{"compound": "EuCo₂Ga₈", "space_group": "Pbam, #55", "system": "europium-151 Mössbauer spectra", "method": "r2SCAN meta-GGA", "Eu isomer shift δ (vs. EuF₃) [mm/s]": -9.2, "quadrupolar coupling constant at the Eu nucleus [mm/s]": -9.48, "V_zz(Eu) [×10²¹ V/m²]": -7.54, "asymmetry parameter of the electric field gradient at Eu": 0.49}